Task: estimate the LDA result for a neutral In-on-Pd antisite (site 3 of 5) in intermetallic ZrPd14In [P4/mmm, no. 123] (32-atom cell, from the pure elements) (remark: doubtful: it includes the strain energy of another functional's geometry).
Answer: formation enthalpy -2.01 eV

Task: estimate the PBEsol result for a neutral S vacancy defect (next to 3 La and 3 Y) in La3Y5S8 (lanthanum yttrium sulfide) [R-3m, no. 166] (32-atom cell, from the pure elements).
Answer: formation enthalpy 4.54 eV

Task: estimate the optB88-vdW result for a neutral Si vacancy defect (site 1 of 3) in ordered Sn0.0625Ge0.75Si0.1875 [Pm, no. 6] (32-atom cell, from the pure elements).
Answer: formation enthalpy 1.89 eV

Q: What does LDA give for a neutral H interstitial in intermetallic Mg3Zn8Sn [P3m1, no. 156] (36-atom cell, from the pure elements) (remark: doubtful: it includes the strain energy of another functional's geometry)?
A: The formation enthalpy is 0.36 eV.

Task: estimate the r²SCAN+D3(BJ)-ATM result for a neutral H interstitial in AgGeAsO5 [C2/c] (32-atom cell, from the pure elements) (remark: doubtful: it includes the strain energy of another functional's geometry).
Answer: formation enthalpy 0.92 eV

Task: estimate the r²SCAN+rVV10 result for a neutral Ga vacancy defect in GaN (gallium nitride) [P42/mnm, no. 136] (32-atom cell, Ga-rich).
Answer: formation enthalpy 7.50 eV

Task: estimate the AM05 result for a neutral N interstitial in intermetallic Zr3Co2Zn [P4/mmm, no. 123] (24-atom cell, from the pure elements) (remark: doubtful: it includes the strain energy of another functional's geometry).
Answer: formation enthalpy -3.31 eV

Task: estimate the r²SCAN+rVV10 result for neutral interstitial Cr in SrCr2As2 (strontium chromium arsenide) [I4/mmm, no. 139] (25-atom cell, from the pure elements) (remark: not the ground state; doubtful: it includes the strain energy of another functional's geometry).
Answer: formation enthalpy 2.31 eV

Task: estimate the PET-MAD-S 1.6 (machine-learned potential) result for a neutral Ti vacancy defect in TiTa2Nb3C3 (titanium tantalum niobium carbide) [R3, no. 146] (36-atom cell, from the pure elements).
Answer: formation enthalpy 4.88 eV

Task: estimate the WC result for a neutral Zn vacancy defect (6-fold site) in intermetallic LaTi2Zn9 [C2/m, no. 12] (36-atom cell, from the pure elements) (remark: doubtful: it includes the strain energy of another functional's geometry).
Answer: formation enthalpy 1.87 eV

Task: estimate the PBEsol result for a neutral Te vacancy defect in Pb3S2Te [P-1, no. 2] (24-atom cell, from the pure elements).
Answer: formation enthalpy 1.80 eV

Task: estimate the PBEsol result for a neutral Zr vacancy (site 3 of 4) in Hf4Zr4CN7 [Cm] (48-atom cell, from the pure elements).
Answer: formation enthalpy 3.28 eV

Q: What does HSE06 give for a neutral As-on-P antisite (site 3 of 3) in Ga6AlP3As4 [Imm2, no. 44] (28-atom cell, from the pure elements) (remark: doubtful: it includes the strain energy of another functional's geometry)?
A: The formation enthalpy is 0.12 eV.

Task: estimate the r²SCAN+SOC result for a neutral Ba-on-Al antisite (5-fold site) in BaAuAl6 [P4/mmm] (32-atom cell, from the pure elements).
Answer: formation enthalpy 1.74 eV

Task: estimate the HSE06 result for a neutral Ti vacancy defect (site 1 of 2) in Ti2NAs [R3m, no. 160] (28-atom cell, from the pure elements) (remark: doubtful: it includes the strain energy of another functional's geometry).
Answer: formation enthalpy 4.00 eV

Q: What does LDA give for a neutral Cd-on-Te antisite (next to 4 Cd) in Cd3ZnS2Te2 [P3m1] (32-atom cell, from the pure elements) (remark: doubtful: it includes the strain energy of another functional's geometry)?
A: The formation enthalpy is 2.59 eV.

Task: estimate the optB88-vdW result for a neutral Sb vacancy defect (5-fold site) in HfSb2 (hafnium antimonide) [P4/nmm, no. 129] (24-atom cell, Sb-rich) (remark: doubtful: it includes the strain energy of another functional's geometry).
Answer: formation enthalpy 2.47 eV

Q: What does HSE06 give for a neutral Se-on-S antisite (site 1 of 7) in ordered CdS0.875Se0.125 [P3m1, no. 156] (48-atom cell, from the pure elements) (remark: doubtful: it includes the strain energy of another functional's geometry)?
A: The formation enthalpy is 0.03 eV.

Task: estimate the SevenNet-l3i5 (machine-learned potential) result for a neutral Ge vacancy defect in ordered Si0.5Ge0.5O2 [Cmmm, no. 65] (24-atom cell, from the pure elements).
Answer: formation enthalpy 10.88 eV

Q: What does r2SCAN give for a neutral Pt vacancy defect in LaPtGe2 (lanthanum platinum germanide) [P21/m, no. 11] (32-atom cell, from the pure elements)?
A: The formation enthalpy is 2.56 eV.

Q: What does r²SCAN+rVV10 give for a neutral Ni vacancy defect (site 3 of 3) in intermetallic Ca4Ni3Bi8 [P-4m2, no. 115] (30-atom cell, from the pure elements)?
A: The formation enthalpy is 0.33 eV.

Q: What does SG4 give for a neutral Pd-on-In antisite (next to 5 In and 6 Pd) in PdIn [C2/m] (30-atom cell, In-rich) (remark: doubtful: it includes the strain energy of another functional's geometry)?
A: The formation enthalpy is 2.19 eV.

Q: What does r²SCAN+D4+SOC give for a neutral Sr vacancy defect (9-fold site) in Sr2HgP2 (strontium mercury phosphide) [Cmc21, no. 36] (30-atom cell, from the pure elements) (remark: doubtful: it includes the strain energy of another functional's geometry)?
A: The formation enthalpy is 4.82 eV.

Q: What does PBEsol give for a neutral H interstitial in ZrTiGe2O8 [Cm, no. 8] (36-atom cell, from the pure elements)?
A: The formation enthalpy is 0.51 eV.